crystal, symmetry, case, functional, result, measured
corundum-type Ta2Mg4O9, -, -1% biaxial strain in the (11-20) plane, HSEsol, computed Eg (direct) 5.759 eV, -
ZnSiO3, Pmma, -, SOGGA, computed Eg (direct) 2.566 eV, -
Ag2SiS3, "Cmc21, no. 36", -, mBJ, computed Eg (direct) 2.683 eV, -
Zn2Hg4CdBeTe8, "Cm, no. 8", at 2 GPa, HSE06, computed Eg (direct) 0.889 eV, -
CoCaF5, "C2/m, no. 12", -, HSE06, computed Eg (direct) 4.481 eV; highest spin magnetic moment among all atomic sites 3.303 μ_B, -
mercurous iodide (HgI), "I4/mmm, no. 139", at 2 GPa, HSE06+D3, computed Eg (direct) 2.500 eV; reciprocal of the direction-averaged inverse hole effective mass 0.406 m₀, -
corundum-type indium oxide, -, -, BLYP, computed Eg (direct) 1.284 eV, "In2O3 (cubic, Ia-3): band gap = 2.8 eV (direct)"
CdAg3KC6N6, "P312, no. 149", +1% biaxial strain in the (0001) plane, MS1, computed Eg (direct) 2.826 eV, -
AlIn5P4As2, "P3m1, no. 156", "+3% biaxial strain in the (11-20) plane, other dimensions held", HSE06, computed Eg (direct) 0.545 eV; energy difference ΔE with respect to the unstrained lattice 22.12 meV per atom; mean in-plane stress σ∥ (positive = tensile) 4.314 GPa, -
Sc2H2FBr3, "P3m1, no. 156", +6.75% shear strain between [11-20] and [0001], GW (G0W0@r2SCAN), computed Eg (direct) 5.020 eV, -
Cd3Sn3S4Se2, C2/m, -, HSE06, computed Eg (direct) 1.042 eV, -
CdBeSeTe, R3m, -, HSE06, computed Eg (direct) 1.282 eV, -
HgCdSTe, R3m, +2% biaxial strain in the (0001) plane, M08-SO, computed Eg (direct) 1.640 eV, -
ScBN2, "P3m1, no. 156", -, HSE06, computed Eg (direct) 3.152 eV, -
GaInRb2As2O, "Cm, no. 8", at 3 GPa, HSE06, computed Eg (direct) 1.942 eV, -
Ga2S2Te, "I41md, no. 109", "-3% biaxial strain in the (110) plane, other dimensions held", HSE06, computed Eg (direct) 3.016 eV, -
Ga2TeSe2, "P1, no. 1", +2.4% biaxial strain in the (001) plane, GLLB-SC, computed Eg (direct) 2.046 eV, -
Zn2HgCdTe4, "Cm, no. 8", -0.5% biaxial strain in the (001) plane, optB86b-vdW, computed Eg (direct) 0.282 eV, -
PbBa2SrTe4, "P2/m, no. 10", -, HSE12s, computed Eg (direct) 2.490 eV, -
HgN6, P21/c, +1.5% biaxial strain in the (100) plane, TPSSh, computed Eg (direct) 3.363 eV, -
Ti2KCsO12I2, "C2, no. 5", +0.8% biaxial strain in the (001) plane, HSE06, computed Eg (direct) 3.797 eV; energy difference ΔE with respect to the unstrained lattice 0.318 meV per atom; mean in-plane stress σ∥ (positive = tensile) 0.570 GPa, -
C7H4Cl2O, P21, at 4 GPa, DSH, computed Eg (direct) 4.779 eV, -
Ca2BO3F, R-3c, on the lattice of Cd2BO3F, HSE06, computed Eg (direct) 5.300 eV, -
C2N2Te3, "Pnma, no. 62", -, HSE06, computed Eg (direct) 2.291 eV, -